r2SCAN gives the Σ3 (112)[1-10] symmetric tilt grain boundary in rock-salt TiC (remark: not checked against measurements) a work of separation (W_sep) of 4.72 J m⁻². r2SCAN predicts that the boundary between matrix and twin for (431) twinning in C11b-phase MoSi2 (remark: not checked against measurements) has a work of separation (W_sep) of 3.14 J m⁻². r2SCAN gives the Σ21 (541)[-111] symmetric tilt grain boundary in fcc Cu (remark: not checked against measurements) a work of separation (W_sep) of 2.90 J m⁻². r2SCAN predicts that the Σ11 (441)/(-2-25)[1-10] asymmetric tilt grain boundary in rock-salt MgO (remark: not checked against measurements) has a work of separation (W_sep) of 2.44 J m⁻². RPBE gives the (10-11)[1-210] symmetric tilt grain boundary in hcp Ti (remark: not checked against measurements) a work of separation (W_sep) of 3.41 J m⁻². r2SCAN gives the (21-31) twin boundary in AlB2-type TiB2 (remark: not checked against measurements) a work of separation (W_sep) of 5.12 J m⁻². PBEsol gives the Σ53 (720)[001] symmetric tilt grain boundary in fcc Rh (remark: not checked against measurements) a work of separation (W_sep) of 4.20 J m⁻². PBEsol gives the Σ43 (556)[1-10] symmetric tilt grain boundary in bcc W (remark: not checked against measurements) a work of separation (W_sep) of 5.33 J m⁻². r2SCAN gives the Σ33 (225)[1-10] symmetric tilt grain boundary in bcc Ta (remark: not checked against measurements; may depend on the cell's size) a work of separation (W_sep) of 4.86 J m⁻². PBEsol gives the Σ11 (332) [1-10] symmetric tilt boundary of face-centered cubic silver (remark: not checked against measurements) a work of separation (W_sep) of 1.67 J m⁻². r2SCAN gives the Σ9 (221)[1-10] symmetric tilt grain boundary in bcc Nb (remark: not checked against measurements) a work of separation (W_sep) of 3.67 J m⁻². RPBE gives the hcp Ru(0001) / 7.3 O atoms per nm² / CsCl-type NiAl(110) junction (layers bottom-up, 13:7 surface cells, max. strain 1.1%, close-packed directions parallel) (remark: the same calculation in r2SCAN missed its lab check; an idealized interface; the parted faces rebuild; a lower structure may exist) a work of separation along the weakest cleavage plane of 2.08 J m⁻².